crystal  space group  case  method  remark  vacuum work function [eV]
Rh2ZnIn2 (1 0 0) surface  P4/mbm, no. 127  film thickness 9.8 Å  r2SCAN meta-GGA  -  4.27
full-Heusler FeCo2Ga (1 1 0) surface  -  film thickness 8.0 Å  rev-vdW-DF2  -  4.98
Ta3W  -  thin film exposing the (110) face, thickness ≈ 9 Å, Re substituted for the outermost W  HSE06 hybrid DFT  -  4.77
Nb8In  I4/mmm  (100) surface, 4.9 Å film  DFT (PBEsol)  -  3.66
rock salt neptunium nitride (0 0 1) surface  -  film thickness 4.8 Å  r2SCAN meta-GGA  -  2.92
Sc2CoGa (1 1 0) surface  Fm-3m, no. 225  film thickness 4.5 Å  DFT (PBEsol)  not the ground state  3.32
Sc2GaTe (0 1 0) surface  Cmcm, no. 63  film thickness 11.0 Å  r2SCAN meta-GGA  -  3.80
MgIn2  Cm  (010) surface, 10.0 Å film  HSE06 hybrid DFT  -  3.70